## tetragonal SnAl2La2 (P4/mbm), (201) surface
DFT (r2SCAN) results
remark: on (201), with the saddle 0.06 eV below the gas
activation barrier Ea for dissociative adsorption of NH3(g) calculated with the r2SCAN functional: 0.00 eV

## tetragonal TaIrO4 (I41md)
DFT (r2SCAN) results
G: 87 GPa
E: 236 GPa